Relaxed structures from a DFT study of Y at the coincidence interface of Cu(111) with Ta-terminated trigonal Ta2N(0001)

They can include metastable forms and reference structures, such as a clean host or a free molecule. Learned potentials proposed many of the starting structures, and made any amorphous part.

A periodic cell (Cu90N18Ta36Y), relaxed in r2SCAN with the first 31 atoms held:
145
Lattice="8.849 2.1896 0 -6.3207 6.5687 0 0 0 24.4581" pbc="T T T"
N 0.414 4.614 19.546
N 3.371 5.349 19.546
N 1.256 7.543 19.546
N -0.437 1.718 19.59
N 2.528 2.434 19.555
N 5.494 3.158 19.59
N -2.545 3.871 19.59
N -4.647 6.081 19.555
N -1.689 6.802 19.555
Ta 1.271 1.219 20.847
Ta 4.208 1.929 20.847
Ta -2.966 5.6 20.847
Ta 7.206 2.64 20.903
Ta -0.844 3.46 20.903
Ta 2.095 4.14 20.853
Ta 4.999 4.837 20.903
Ta 0.005 6.324 20.853
Ta 2.941 7.042 20.853
Cu 0.53 4.938 23.033
Cu 3.032 5.288 23.033
Cu -3.376 7.295 23.031
Cu 1.479 7.28 23.033
Cu 0.284 0.52 23.115
Cu 1.645 2.766 23.072
Cu 4.096 3.133 23.115
Cu -1.868 5.094 23.115
Cu -4.493 5.151 23.072
Cu -0.961 7.4 23.072
Cu -0.794 2.678 23.284
Cu 6.504 2.988 23.284
Cu 5.651 5.271 23.284
Cu 2.953 2.183 0.699
Cu 7.936 2.178 0.747
Cu -0.807 4.328 0.746
Cu 1.735 4.363 0.666
Cu 4.23 4.439 0.746
Cu 0.375 6.528 0.666
Cu -4.641 6.578 0.7
Cu -2.122 6.562 0.699
Cu 2.929 6.623 0.667
Cu 0.46 2.136 0.798
Cu 5.404 2.177 0.797
Cu -3.354 4.442 0.797
Cu 6.736 4.378 0.877
Cu 1.678 5.836 2.735
Cu -0.84 1.447 2.839
Cu 1.693 1.44 2.794
Cu 4.184 1.454 2.792
Cu 0.427 3.648 2.788
Cu 2.942 3.644 2.769
Cu 5.456 3.643 2.837
Cu -2.112 3.662 2.838
Cu -0.853 5.837 2.77
Cu 4.199 5.848 2.787
Cu -3.371 5.859 2.794
Cu 0.408 8.014 2.787
Cu 2.943 8.029 2.769
Cu 2.94 0.727 4.85
Cu 1.666 2.886 4.812
Cu -4.615 5.112 4.81
Cu 0.412 5.109 4.826
Cu 2.937 5.103 4.825
Cu -0.874 7.318 4.811
Cu 1.677 7.293 4.825
Cu 0.403 0.711 4.862
Cu -0.852 2.918 4.874
Cu 4.195 2.93 4.863
Cu 6.733 2.913 4.873
Cu -2.1 5.107 4.864
Cu 5.467 5.107 4.873
Cu 1.678 4.306 6.834
Cu 0.346 6.594 6.834
Cu 2.994 6.602 6.832
Cu 0.384 2.168 6.917
Cu 2.951 2.188 6.875
Cu 5.464 2.214 6.918
Cu -3.357 4.362 6.918
Cu 6.729 4.374 6.929
Cu -4.656 6.574 6.875
Cu -2.123 6.552 6.876
Cu 7.965 2.155 6.954
Cu -0.815 4.363 6.954
Cu 4.192 4.415 6.953
Cu 4.245 1.383 8.884
Cu 1.714 1.531 8.884
Cu -3.467 5.835 8.886
Cu -0.902 1.46 9.019
Cu -2.1 3.602 9.02
Cu 3.119 3.556 8.998
Cu 5.492 3.685 9.019
Cu -1.023 5.721 9.003
Cu 2.924 8.228 9
Cu 0.394 3.498 9.112
Y 1.674 5.837 9.085
Cu 4.337 5.899 9.113
Cu 0.287 8.112 9.114
Cu 2.938 0.732 10.779
Cu 0.523 1.148 11.112
Cu 4.502 2.616 11.11
Cu 2.077 3.038 11.122
Cu -2.535 5 11.113
Cu -4.948 5.407 11.124
Cu -0.96 6.894 11.124
Cu 6.899 2.953 11.191
Cu -0.966 3.054 11.192
Cu 5.405 4.947 11.19
Cu 0.454 4.914 11.342
Cu 3.087 5.254 11.341
Cu 1.479 7.362 11.34
Ta 2.936 0.733 13.265
Ta 5.911 1.483 13.37
Ta 0.802 2.935 13.367
Ta 3.763 3.659 13.382
Ta 6.729 4.384 13.407
Ta -1.264 5.123 13.386
Ta 1.674 5.841 13.434
Ta 4.627 6.54 13.368
Ta 2.519 8.745 13.386
N 2.512 2.417 14.649
N -4.628 6.09 14.649
N -1.711 6.831 14.649
N -0.43 1.701 14.673
N 5.459 3.168 14.673
N -2.535 3.903 14.674
N 0.408 4.62 14.704
N 3.366 5.357 14.704
N 1.249 7.55 14.703
Ta 1.256 1.22 15.93
Ta 4.2 1.949 15.929
Ta -2.96 5.607 15.929
Ta 7.15 2.683 15.954
Ta -0.854 3.409 15.954
Ta 2.098 4.134 15.954
Ta 5.049 4.872 15.954
Ta -0.016 6.334 15.954
Ta 2.945 7.065 15.954
Ta 5.891 1.46 18.293
Ta 8.845 2.191 18.293
Ta 0.834 2.909 18.293
Ta 3.791 3.64 18.294
Ta 6.736 4.373 18.32
Ta -1.276 5.101 18.293
Ta 1.679 5.834 18.287
Ta 4.635 6.563 18.293
Ta -3.376 7.293 18.285

A periodic cell (Cu90N18Ta36Y), relaxed in r2SCAN with the first 31 atoms held:
145
Lattice="8.849 2.1896 0 -6.3207 6.5687 0 0 0 24.4581" pbc="T T T"
N 0.414 4.614 19.546
N 3.371 5.349 19.546
N 1.256 7.543 19.546
N -0.437 1.718 19.59
N 2.528 2.434 19.555
N 5.494 3.158 19.59
N -2.545 3.871 19.59
N -4.647 6.081 19.555
N -1.689 6.802 19.555
Ta 1.271 1.219 20.847
Ta 4.208 1.929 20.847
Ta -2.966 5.6 20.847
Ta 7.206 2.64 20.903
Ta -0.844 3.46 20.903
Ta 2.095 4.14 20.853
Ta 4.999 4.837 20.903
Ta 0.005 6.324 20.853
Ta 2.941 7.042 20.853
Cu 0.53 4.938 23.033
Cu 3.032 5.288 23.033
Cu -3.376 7.295 23.031
Cu 1.479 7.28 23.033
Cu 0.284 0.52 23.115
Cu 1.645 2.766 23.072
Cu 4.096 3.133 23.115
Cu -1.868 5.094 23.115
Cu -4.493 5.151 23.072
Cu -0.961 7.4 23.072
Cu -0.794 2.678 23.284
Cu 6.504 2.988 23.284
Cu 5.651 5.271 23.284
Cu 2.953 2.184 0.709
Cu 7.932 2.171 0.741
Cu -0.812 4.325 0.746
Cu 1.732 4.364 0.67
Cu 0.372 6.523 0.668
Cu -4.642 6.584 0.7
Cu -2.129 6.56 0.705
Cu 2.925 6.62 0.672
Cu 0.457 2.139 0.79
Cu 5.401 2.173 0.794
Cu -3.363 4.442 0.796
Cu 4.224 4.439 0.753
Cu 6.729 4.376 0.872
Cu 1.675 5.835 2.749
Cu -0.847 1.436 2.814
Cu 4.188 1.447 2.803
Cu 1.681 1.463 2.794
Cu 2.937 3.649 2.787
Cu 5.448 3.636 2.832
Cu -2.127 3.658 2.825
Cu 0.42 3.652 2.789
Cu -0.86 5.831 2.768
Cu 4.186 5.846 2.802
Cu -3.393 5.855 2.803
Cu 0.405 8.004 2.786
Cu 2.945 8.033 2.763
Cu 0.401 0.726 4.844
Cu 2.907 0.747 4.82
Cu -0.868 2.891 4.821
Cu -2.128 5.108 4.835
Cu 0.41 5.112 4.838
Cu -0.856 7.293 4.832
Cu 1.702 7.297 4.818
Cu 1.649 2.938 4.858
Cu 4.187 2.921 4.864
Cu 6.725 2.898 4.855
Cu -4.651 5.093 4.854
Cu 2.923 5.105 4.882
Cu 5.452 5.093 4.865
Cu -0.866 4.312 6.834
Cu -2.173 6.587 6.821
Cu 0.38 2.19 6.912
Cu 2.898 2.232 6.866
Cu 5.47 2.174 6.903
Cu 7.986 2.192 6.916
Cu -3.371 4.347 6.905
Cu 6.716 4.344 6.911
Cu -4.687 6.564 6.855
Cu 0.455 6.593 6.855
Cu 1.637 4.399 6.999
Cu 4.197 4.387 6.952
Cu 2.955 6.569 6.97
Cu 4.131 1.55 8.84
Cu 1.684 1.417 8.867
Cu -3.574 5.757 8.857
Cu -0.847 1.506 9.014
Cu -2.205 3.491 8.997
Cu 5.454 3.601 9.02
Cu 3.008 3.712 9.033
Cu 0.397 8.136 9.028
Cu 2.82 8.098 9.021
Cu 0.568 3.49 9.127
Y -0.865 5.764 9.122
Cu 4.238 5.847 9.112
Cu 1.808 5.866 9.093
Cu -3.356 7.198 10.727
Cu 0.538 1.185 11.108
Cu 4.596 2.486 11.126
Cu -0.99 3.083 11.146
Cu 2.205 2.922 11.173
Cu 6.969 2.918 11.194
Cu 5.352 4.83 11.192
Cu -2.684 4.883 11.191
Cu 3.029 5.258 11.229
Cu -5.043 5.423 11.171
Cu 1.377 7.231 11.186
Cu 0.624 4.812 11.302
Cu -1.064 6.766 11.48
Ta 3.76 3.669 13.347
Ta -3.359 7.295 13.25
Ta 0.813 2.919 13.366
Ta 6.734 4.386 13.396
Ta -1.244 5.075 13.383
Ta 1.677 5.847 13.42
Ta 4.606 6.526 13.386
Ta 2.514 8.731 13.352
Ta 5.931 1.518 13.452
N 2.522 2.413 14.638
N -4.626 6.091 14.633
N -0.426 1.691 14.665
N 5.445 3.193 14.684
N -2.54 3.897 14.678
N 0.42 4.613 14.7
N 3.356 5.34 14.697
N -1.71 6.811 14.66
N 1.27 7.547 14.707
Ta 1.26 1.212 15.921
Ta 4.197 1.946 15.936
Ta 2.099 4.13 15.95
Ta -2.961 5.604 15.934
Ta 2.943 7.062 15.949
Ta 7.156 2.682 15.954
Ta -0.852 3.404 15.954
Ta 5.048 4.866 15.956
Ta -0.014 6.327 15.951
Ta 5.892 1.459 18.289
Ta 8.844 2.191 18.296
Ta 0.834 2.909 18.29
Ta 3.792 3.639 18.299
Ta 6.737 4.373 18.32
Ta -1.275 5.101 18.295
Ta 1.68 5.833 18.285
Ta 4.635 6.563 18.294
Ta -3.377 7.293 18.285

A periodic cell (Cu90N18Ta36Y), relaxed in r2SCAN with the first 31 atoms held:
145
Lattice="8.849 2.1896 0 -6.3207 6.5687 0 0 0 24.4581" pbc="T T T"
N 0.414 4.614 19.546
N 3.371 5.349 19.546
N 1.256 7.543 19.546
N -0.437 1.718 19.59
N 2.528 2.434 19.555
N 5.494 3.158 19.59
N -2.545 3.871 19.59
N -4.647 6.081 19.555
N -1.689 6.802 19.555
Ta 1.271 1.219 20.847
Ta 4.208 1.929 20.847
Ta -2.966 5.6 20.847
Ta 7.206 2.64 20.903
Ta -0.844 3.46 20.903
Ta 2.095 4.14 20.853
Ta 4.999 4.837 20.903
Ta 0.005 6.324 20.853
Ta 2.941 7.042 20.853
Cu 0.53 4.938 23.033
Cu 3.032 5.288 23.033
Cu -3.376 7.295 23.031
Cu 1.479 7.28 23.033
Cu 0.284 0.52 23.115
Cu 1.645 2.766 23.072
Cu 4.096 3.133 23.115
Cu -1.868 5.094 23.115
Cu -4.493 5.151 23.072
Cu -0.961 7.4 23.072
Cu -0.794 2.678 23.284
Cu 6.504 2.988 23.284
Cu 5.651 5.271 23.284
Cu 2.961 2.181 0.706
Cu -0.803 4.33 0.746
Cu 1.74 4.363 0.668
Cu 4.234 4.437 0.747
Cu 0.378 6.527 0.67
Cu -4.641 6.583 0.698
Cu -2.12 6.563 0.71
Cu 2.929 6.619 0.663
Cu 0.463 2.136 0.793
Cu 5.409 2.173 0.804
Cu 7.936 2.176 0.751
Cu -3.348 4.448 0.787
Cu 6.738 4.379 0.872
Cu 1.684 5.834 2.744
Cu -0.839 1.447 2.826
Cu 4.202 1.446 2.818
Cu 1.697 1.452 2.798
Cu 2.955 3.643 2.771
Cu 5.464 3.638 2.837
Cu -2.111 3.666 2.825
Cu 0.434 3.652 2.783
Cu -0.85 5.838 2.775
Cu -3.391 5.862 2.793
Cu 4.21 5.851 2.775
Cu 0.415 8.006 2.807
Cu 2.942 8.016 2.761
Cu 0.41 0.685 4.812
Cu -0.852 2.92 4.839
Cu 1.679 2.92 4.825
Cu -4.646 5.087 4.839
Cu -2.135 5.131 4.818
Cu 0.416 5.116 4.834
Cu 2.971 5.11 4.81
Cu 2.937 0.738 4.856
Cu 4.212 2.92 4.871
Cu 6.745 2.909 4.873
Cu 5.481 5.099 4.866
Cu -0.838 7.295 4.872
Cu 1.683 7.271 4.869
Cu 0.4 2.123 6.815
Cu -0.897 4.396 6.839
Cu 1.74 4.411 6.832
Cu 7.973 2.149 6.929
Cu -2.091 2.191 6.942
Cu 2.933 2.229 6.898
Cu 5.491 2.194 6.923
Cu -3.385 4.355 6.892
Cu 4.239 4.391 6.947
Cu -4.665 6.528 6.852
Cu -2.133 6.578 6.882
Cu 0.411 6.533 6.994
Cu 2.95 6.558 6.956
Cu 1.744 1.358 8.835
Cu 4.219 1.49 8.89
Cu -3.435 5.764 8.878
Cu -0.9 1.352 9
Cu -2.244 3.595 9.021
Cu 5.544 3.623 9.032
Cu -1.007 5.853 8.985
Cu 2.896 8.098 9.006
Y 0.471 3.635 9.106
Cu 3.153 3.698 9.063
Cu 4.174 5.896 9.084
Cu 1.718 5.977 9.101
Cu 0.326 7.98 9.114
Cu -3.353 7.266 10.757
Cu 0.541 1.17 11.09
Cu 4.575 2.612 11.128
Cu -2.513 4.994 11.097
Cu -4.92 5.413 11.136
Cu 2.209 2.944 11.25
Cu 6.948 2.953 11.207
Cu 5.355 4.958 11.191
Cu 2.984 5.244 11.205
Cu -0.978 6.904 11.151
Cu 1.511 7.314 11.234
Cu -1.022 3.087 11.322
Cu 0.478 5.03 11.354
Ta 2.931 0.745 13.261
Ta 5.92 1.48 13.368
Ta 0.802 2.946 13.362
Ta 3.767 3.677 13.375
Ta -1.254 5.124 13.376
Ta 1.7 5.854 13.449
Ta 4.629 6.548 13.358
Ta 2.514 8.732 13.358
Ta 6.701 4.365 13.456
N 2.516 2.421 14.647
N -4.628 6.097 14.64
N -1.714 6.831 14.642
N -0.421 1.694 14.661
N 5.442 3.151 14.686
N -2.537 3.913 14.673
N 0.412 4.623 14.699
N 3.376 5.36 14.707
N 1.253 7.556 14.7
Ta 1.256 1.221 15.929
Ta 4.202 1.948 15.933
Ta -0.852 3.411 15.948
Ta -2.959 5.606 15.929
Ta -0.015 6.332 15.948
Ta 7.154 2.682 15.953
Ta 2.097 4.133 15.953
Ta 5.048 4.874 15.956
Ta 2.945 7.069 15.951
Ta 5.891 1.46 18.297
Ta 8.845 2.191 18.295
Ta 0.835 2.911 18.293
Ta 3.791 3.641 18.297
Ta 6.737 4.374 18.315
Ta -1.276 5.101 18.293
Ta 1.678 5.835 18.283
Ta 4.634 6.563 18.297
Ta -3.378 7.293 18.285

A periodic cell (Cu90N18Ta36Y), relaxed in r2SCAN with the first 31 atoms held:
145
Lattice="8.849 2.1896 0 -6.3207 6.5687 0 0 0 24.4581" pbc="T T T"
N 0.414 4.614 19.546
N 3.371 5.349 19.546
N 1.256 7.543 19.546
N -0.437 1.718 19.59
N 2.528 2.434 19.555
N 5.494 3.158 19.59
N -2.545 3.871 19.59
N -4.647 6.081 19.555
N -1.689 6.802 19.555
Ta 1.271 1.219 20.847
Ta 4.208 1.929 20.847
Ta -2.966 5.6 20.847
Ta 7.206 2.64 20.903
Ta -0.844 3.46 20.903
Ta 2.095 4.14 20.853
Ta 4.999 4.837 20.903
Ta 0.005 6.324 20.853
Ta 2.941 7.042 20.853
Cu 0.53 4.938 23.033
Cu 3.032 5.288 23.033
Cu -3.376 7.295 23.031
Cu 1.479 7.28 23.033
Cu 0.284 0.52 23.115
Cu 1.645 2.766 23.072
Cu 4.096 3.133 23.115
Cu -1.868 5.094 23.115
Cu -4.493 5.151 23.072
Cu -0.961 7.4 23.072
Cu -0.794 2.678 23.284
Cu 6.504 2.988 23.284
Cu 5.651 5.271 23.284
Cu 2.946 2.181 0.705
Cu 7.93 2.176 0.748
Cu -0.813 4.322 0.739
Cu 1.732 4.366 0.66
Cu 4.223 4.442 0.744
Cu 0.363 6.528 0.66
Cu -4.65 6.581 0.714
Cu -2.137 6.56 0.704
Cu 2.921 6.625 0.67
Cu 0.457 2.135 0.8
Cu 5.395 2.172 0.792
Cu -3.363 4.444 0.795
Cu 6.731 4.375 0.869
Cu 1.655 5.847 2.728
Cu -0.846 1.446 2.828
Cu 4.174 1.44 2.799
Cu 1.68 1.454 2.818
Cu 2.933 3.649 2.764
Cu 5.444 3.638 2.817
Cu -2.126 3.659 2.82
Cu 0.431 3.659 2.777
Cu -0.872 5.824 2.754
Cu -3.402 5.851 2.815
Cu 4.18 5.855 2.788
Cu 0.395 8.008 2.788
Cu 2.927 8.03 2.788
Cu -0.837 2.932 4.815
Cu 4.175 2.916 4.826
Cu 6.722 2.909 4.84
Cu 0.39 5.121 4.836
Cu 2.884 5.13 4.801
Cu 5.443 5.105 4.832
Cu -0.873 7.263 4.806
Cu 0.393 0.722 4.875
Cu 2.916 0.722 4.869
Cu 1.664 2.928 4.853
Cu -4.674 5.099 4.87
Cu -2.14 5.092 4.852
Cu 1.654 7.3 4.867
Cu 5.443 2.131 6.81
Cu -2.085 2.218 6.822
Cu 4.116 4.425 6.816
Cu 0.402 2.2 6.904
Cu 2.942 2.209 6.899
Cu -3.413 4.329 6.922
Cu -0.853 4.368 6.904
Cu 1.625 4.405 6.91
Cu -2.14 6.518 6.871
Cu -4.692 6.563 6.91
Cu 0.384 6.563 6.941
Cu 7.933 2.202 6.968
Cu 2.893 6.589 6.964
Cu 4.209 1.307 8.88
Cu 1.703 1.5 8.906
Cu 2.821 3.689 8.932
Cu -3.458 5.798 8.889
Cu -0.76 1.519 9.018
Cu -2.092 3.753 8.983
Cu -0.841 5.775 8.993
Cu 2.849 8.132 9.046
Cu 0.392 3.63 9.063
Y 5.439 3.663 9.077
Cu 1.658 5.812 9.082
Cu 4.1 5.994 9.091
Cu 0.417 7.905 9.08
Cu -3.383 7.249 10.781
Cu 0.534 1.129 11.132
Cu 2.117 2.97 11.128
Cu -2.511 4.983 11.099
Cu -0.943 6.861 11.143
Cu -0.983 3.027 11.157
Cu 0.503 4.907 11.21
Cu 3.014 5.218 11.187
Cu -4.918 5.387 11.161
Cu 1.523 7.26 11.213
Cu 4.492 2.489 11.305
Cu 6.953 2.878 11.274
Cu 5.364 5.005 11.379
Ta 2.934 0.726 13.276
Ta -2.098 2.18 13.435
Ta 0.807 2.938 13.351
Ta 3.742 3.687 13.386
Ta -1.238 5.111 13.351
Ta 1.67 5.832 13.405
Ta 4.62 6.559 13.414
Ta -0.397 8.028 13.392
Ta 2.524 8.715 13.381
N 2.515 2.416 14.644
N -1.708 6.817 14.646
N -0.407 1.691 14.671
N 5.454 3.164 14.665
N -2.521 3.911 14.673
N 0.412 4.617 14.693
N 3.357 5.364 14.706
N -4.622 6.099 14.665
N 1.261 7.537 14.702
Ta 1.262 1.22 15.932
Ta 4.207 1.952 15.928
Ta 5.054 4.868 15.95
Ta -2.951 5.607 15.937
Ta -0.011 6.329 15.95
Ta 7.153 2.682 15.951
Ta -0.849 3.409 15.954
Ta 2.101 4.134 15.95
Ta 2.947 7.063 15.956
Ta 5.892 1.46 18.292
Ta 8.844 2.191 18.297
Ta 0.835 2.911 18.294
Ta 3.792 3.64 18.294
Ta 6.736 4.373 18.316
Ta -1.274 5.1 18.297
Ta 1.679 5.834 18.288
Ta 4.635 6.562 18.294
Ta -3.375 7.292 18.288

A periodic cell (Cu90N18Ta36Y), relaxed in r2SCAN with the first 31 atoms held:
145
Lattice="8.849 2.1896 0 -6.3207 6.5687 0 0 0 24.4581" pbc="T T T"
N 0.414 4.614 19.546
N 3.371 5.349 19.546
N 1.256 7.543 19.546
N -0.437 1.718 19.59
N 2.528 2.434 19.555
N 5.494 3.158 19.59
N -2.545 3.871 19.59
N -4.647 6.081 19.555
N -1.689 6.802 19.555
Ta 1.271 1.219 20.847
Ta 4.208 1.929 20.847
Ta -2.966 5.6 20.847
Ta 7.206 2.64 20.903
Ta -0.844 3.46 20.903
Ta 2.095 4.14 20.853
Ta 4.999 4.837 20.903
Ta 0.005 6.324 20.853
Ta 2.941 7.042 20.853
Cu 0.53 4.938 23.033
Cu 3.032 5.288 23.033
Cu -3.376 7.295 23.031
Cu 1.479 7.28 23.033
Cu 0.284 0.52 23.115
Cu 1.645 2.766 23.072
Cu 4.096 3.133 23.115
Cu -1.868 5.094 23.115
Cu -4.493 5.151 23.072
Cu -0.961 7.4 23.072
Cu -0.794 2.678 23.284
Cu 6.504 2.988 23.284
Cu 5.651 5.271 23.284
Cu 2.946 2.171 0.704
Cu 7.926 2.16 0.749
Cu -0.825 4.316 0.742
Cu 1.722 4.354 0.674
Cu 4.217 4.427 0.748
Cu -2.14 6.544 0.703
Cu 0.363 6.512 0.669
Cu -4.655 6.567 0.709
Cu 2.913 6.608 0.676
Cu 0.456 2.127 0.79
Cu 5.394 2.157 0.788
Cu -3.375 4.428 0.799
Cu 6.726 4.356 0.863
Cu -0.843 1.432 2.815
Cu 1.676 1.434 2.801
Cu 4.174 1.418 2.796
Cu -2.142 3.622 2.811
Cu 0.397 3.639 2.782
Cu 2.92 3.627 2.773
Cu 5.435 3.611 2.817
Cu -3.413 5.827 2.804
Cu -0.878 5.808 2.773
Cu 1.653 5.813 2.763
Cu 4.165 5.823 2.801
Cu 0.392 7.981 2.788
Cu 2.917 8.004 2.786
Cu 1.611 2.915 4.811
Cu 4.163 2.887 4.834
Cu 6.738 2.889 4.81
Cu -2.153 5.035 4.808
Cu -3.414 7.263 4.834
Cu -0.871 7.258 4.835
Cu 0.394 0.69 4.856
Cu -0.89 2.891 4.856
Cu 5.422 5.049 4.853
Cu -4.687 5.061 4.862
Cu 0.37 5.09 4.873
Cu 2.895 5.072 4.875
Cu 1.648 7.252 4.874
Cu 2.837 2.199 6.803
Cu 5.493 2.186 6.804
Cu -2.16 6.431 6.787
Cu 7.974 2.149 6.912
Cu 0.343 2.163 6.889
Cu -3.433 4.274 6.881
Cu -0.892 4.315 6.947
Cu 6.692 4.333 6.909
Cu -4.671 6.525 6.896
Cu 4.166 4.317 6.954
Cu 1.605 4.367 6.951
Cu 0.339 6.536 7.001
Cu 2.892 6.519 6.974
Cu 1.523 1.413 8.886
Cu -3.489 5.615 8.878
Y 4.188 1.361 8.992
Cu -0.946 1.453 8.978
Cu -2.158 3.585 9.006
Cu 2.863 3.718 8.985
Cu 5.465 3.697 9.048
Cu 0.492 8.023 9.034
Cu 2.899 8.037 9.002
Cu 0.425 3.52 9.076
Cu -0.811 5.589 9.097
Cu 1.627 5.843 9.113
Cu 4.131 5.777 9.083
Cu -3.719 6.957 10.892
Cu 0.338 1.001 11.059
Cu 2.035 2.772 11.092
Cu 6.783 2.888 11.146
Cu -0.998 2.986 11.149
Cu -2.576 4.873 11.127
Cu 3.728 7.282 11.128
Cu 0.458 4.858 11.233
Cu 5.279 4.895 11.216
Cu 2.898 5.019 11.201
Cu 1.348 7.249 11.219
Cu 4.45 2.55 11.342
Cu -1.072 6.779 11.282
Ta 2.998 0.774 13.295
Ta 0.796 2.938 13.348
Ta 2.513 8.719 13.347
Ta 5.924 1.486 13.399
Ta 3.741 3.703 13.438
Ta 6.734 4.383 13.391
Ta -1.244 5.104 13.385
Ta 1.676 5.846 13.403
Ta 4.642 6.555 13.38
N -4.619 6.108 14.63
N -0.419 1.69 14.655
N 2.502 2.428 14.655
N 5.466 3.184 14.682
N -2.526 3.903 14.677
N 0.422 4.625 14.694
N 3.368 5.389 14.708
N -1.692 6.821 14.668
N 1.266 7.553 14.697
Ta 1.263 1.225 15.925
Ta 4.207 1.958 15.935
Ta -0.846 3.411 15.945
Ta -2.955 5.614 15.934
Ta 2.951 7.072 15.95
Ta 7.162 2.69 15.953
Ta 2.102 4.143 15.953
Ta 5.059 4.882 15.96
Ta -0.007 6.338 15.953
Ta -0.004 0.004 18.296
Ta 5.892 1.461 18.292
Ta 0.835 2.912 18.293
Ta 3.792 3.642 18.293
Ta 6.737 4.375 18.319
Ta -1.274 5.102 18.291
Ta 1.68 5.836 18.288
Ta 4.636 6.564 18.296
Ta -3.376 7.294 18.285

A periodic cell (Cu90N18Ta36Y), relaxed in r2SCAN with the first 31 atoms held:
145
Lattice="8.849 2.1896 0 -6.3207 6.5687 0 0 0 24.4581" pbc="T T T"
N 0.414 4.614 19.546
N 3.371 5.349 19.546
N 1.256 7.543 19.546
N -0.437 1.718 19.59
N 2.528 2.434 19.555
N 5.494 3.158 19.59
N -2.545 3.871 19.59
N -4.647 6.081 19.555
N -1.689 6.802 19.555
Ta 1.271 1.219 20.847
Ta 4.208 1.929 20.847
Ta -2.966 5.6 20.847
Ta 7.206 2.64 20.903
Ta -0.844 3.46 20.903
Ta 2.095 4.14 20.853
Ta 4.999 4.837 20.903
Ta 0.005 6.324 20.853
Ta 2.941 7.042 20.853
Cu 0.53 4.938 23.033
Cu 3.032 5.288 23.033
Cu -3.376 7.295 23.031
Cu 1.479 7.28 23.033
Cu 0.284 0.52 23.115
Cu 1.645 2.766 23.072
Cu 4.096 3.133 23.115
Cu -1.868 5.094 23.115
Cu -4.493 5.151 23.072
Cu -0.961 7.4 23.072
Cu -0.794 2.678 23.284
Cu 6.504 2.988 23.284
Cu 5.651 5.271 23.284
Cu 2.947 2.183 0.702
Cu 7.93 2.176 0.748
Cu -0.814 4.329 0.74
Cu 1.73 4.369 0.662
Cu 4.224 4.443 0.74
Cu 0.367 6.527 0.665
Cu -4.652 6.583 0.709
Cu -2.137 6.561 0.697
Cu 2.919 6.626 0.669
Cu 0.456 2.139 0.793
Cu 5.396 2.171 0.789
Cu -3.366 4.446 0.788
Cu 6.732 4.374 0.862
Cu 1.661 5.846 2.745
Cu 4.178 1.442 2.793
Cu -0.848 1.451 2.822
Cu 1.679 1.46 2.802
Cu 5.445 3.638 2.807
Cu -2.129 3.658 2.803
Cu 0.422 3.664 2.773
Cu 2.932 3.654 2.759
Cu -0.874 5.838 2.757
Cu -3.405 5.853 2.8
Cu 4.177 5.855 2.782
Cu 0.396 8.008 2.788
Cu 2.924 8.033 2.785
Cu 2.909 0.723 4.835
Cu -0.853 2.938 4.821
Cu 1.649 2.941 4.826
Cu 4.179 2.918 4.816
Cu 6.724 2.912 4.834
Cu -2.139 5.085 4.816
Cu 0.38 5.133 4.831
Cu 2.903 5.122 4.831
Cu 5.444 5.099 4.818
Cu -0.868 7.292 4.832
Cu 0.391 0.728 4.858
Cu -4.676 5.099 4.857
Cu 1.656 7.297 4.874
Cu -2.091 2.213 6.823
Cu 2.899 2.212 6.82
Cu 5.457 2.194 6.847
Cu 4.164 4.402 6.845
Cu -2.146 6.491 6.799
Cu 0.379 2.209 6.889
Cu 7.953 2.198 6.945
Cu -3.413 4.325 6.88
Cu -0.87 4.376 6.921
Cu 1.615 4.422 6.886
Cu -4.697 6.565 6.888
Cu 0.375 6.582 6.973
Cu 2.904 6.576 6.981
Cu 4.152 1.329 8.696
Cu 2.92 3.714 8.842
Cu 5.524 3.739 8.76
Cu -3.471 5.753 8.831
Cu 1.649 1.523 8.867
Cu -0.876 1.499 9.003
Cu -2.133 3.644 8.994
Cu 0.403 3.655 9.011
Cu -0.907 5.776 9.019
Cu 2.833 8.094 9.024
Cu 4.176 5.842 9.08
Cu 1.639 5.859 9.086
Cu 0.305 8.04 9.081
Cu -3.454 7.168 10.706
Y 4.468 2.701 10.912
Cu 1.851 3.006 11.004
Cu 0.565 1.048 11.103
Cu -2.475 5.047 11.077
Cu -4.954 5.296 11.119
Cu 7.071 2.976 11.221
Cu -0.903 3.066 11.168
Cu 0.5 4.969 11.199
Cu 5.462 5.124 11.182
Cu 2.997 5.202 11.222
Cu -0.948 6.832 11.214
Cu 1.47 7.294 11.208
Ta -3.372 7.292 13.248
Ta 0.809 2.916 13.347
Ta 5.937 1.484 13.424
Ta 6.717 4.368 13.408
Ta -1.244 5.102 13.362
Ta 1.675 5.84 13.419
Ta 4.634 6.536 13.363
Ta 2.521 8.709 13.37
Ta 3.735 3.696 13.498
N -4.621 6.087 14.644
N -1.709 6.815 14.64
N -0.417 1.69 14.661
N 2.501 2.387 14.654
N 5.467 3.168 14.709
N -2.53 3.907 14.674
N 0.413 4.611 14.689
N 3.366 5.413 14.725
N 1.278 7.543 14.712
Ta 1.263 1.221 15.932
Ta 4.205 1.941 15.936
Ta -0.848 3.409 15.945
Ta 2.103 4.134 15.944
Ta -2.952 5.608 15.93
Ta -0.009 6.331 15.946
Ta 7.163 2.686 15.963
Ta 5.057 4.876 15.966
Ta 2.949 7.067 15.968
Ta 5.892 1.458 18.293
Ta 8.844 2.192 18.301
Ta 0.835 2.911 18.292
Ta 3.791 3.64 18.291
Ta 6.737 4.374 18.32
Ta -1.274 5.099 18.291
Ta 1.679 5.833 18.287
Ta 4.636 6.563 18.301
Ta -3.377 7.291 18.288
